According to rev-vdW-DF2, ordered W0.5Mo0.5Te2 [P-3m1, trigonal] (-2% uniaxial strain parallel to [0001]) has a lattice constant a of 3.541 Å, a unit cell dimension c of 27.61 Å, a crystal density of 8.751 g/cm³, a mean nearest-neighbour (NN) spacing of 2.732 Å, a shortest center-to-vertex distance in the Te coordination polyhedron of 2.729 Å and a distance from tellurium to the furthest atom in its first coordination sphere of 2.735 Å. At the r2SCAN+rVV10 level, ordered PbS0.5Se0.5 [Amm2, orthorhombic] shows a lattice constant a of 4.358 Å, a length of lattice vector b of 4.213 Å, a unit cell dimension c of 11.86 Å, a crystal density of 8.015 g/cm³ and a mean nearest-neighbour (NN) spacing of 2.748 Å.